{"compound": "a-InGaZnO (In:Ga:Zn = 1:1:2)", "system": "O atom (bonded to 2 In and 1 Ga; 3.55 Å from the defect) at an O vacancy (charge +2; the missing O was bonded to 1 In, 1 Ga and 2 Zn; nearest metals Zn at 2.4 Å, In at 2.4 Å, Zn at 2.6 Å, Ga at 2.8 Å and Ga at 3.6 Å)", "method": "r2SCAN", "remark": "not checked against measurements; a learned potential made the glass; includes a lasting rearrangement of the glass; without the cell's charged background, about 0.2 eV higher per unit of positive charge; with the core hole its sign may differ", "initial-state ΔBE(O 1s) vs. the O mean in the defect-free film [eV]": 0.11, "initial-state contribution to the O 1s binding energy shift, referenced to the same atom with no defect present [eV]": 0.00}
{"compound": "aqueous half-reaction [MoCl3(OH)2(H2O)]⁻ + H⁺ + e⁻ ⇌ [MoCl3(OH)(H2O)2]⁻", "method": "ωB97M-V/SMD//B3LYP-D4 with no outer waters", "remark": "this method missed its lab check; the method's mean absolute error on like measurements is 0.49 V", "standard reduction potential vs. SHE [V]": 0.07}
{"compound": "clean (0001) surface of ruthenium", "system": "trihydrido(trimethylamine)aluminium adsorbed on a full inhibitor layer of aniline (bound by aniline → C6H6N* + ½ H2; 1.9 per nm²), less one molecule per cell,, 1.57 nm² supercell", "method": "r²SCAN+rVV10", "remark": "not checked against measurements", "molecular adsorption energy (negative if bound) [eV]": -4.31}
{"compound": "the gas-phase reaction InMe2(OiPr) + H2O → InMe2(OH) + iPrOH", "method": "transition-state theory on ωB97M(2)//PBE0-D3(BJ)", "remark": "not checked against measurements; the saddle lies below the separated products; the reactants first form a complex; the barrier from the reactants' complex may be much higher", "log10 of the pseudo-first-order rate constant in s⁻¹ at 100 Pa of co-reactant and 300 °C": 6.6, "log10 of the pseudo-first-order rate constant in s⁻¹ at 100 Pa of co-reactant and 400 °C": 5.9}